compound	space group	method	density of states within about 0.2 eV of the Fermi energy [states/eV per atom]
MoHf₃C₄	Pm3̄m	DFT (LDA)	0.339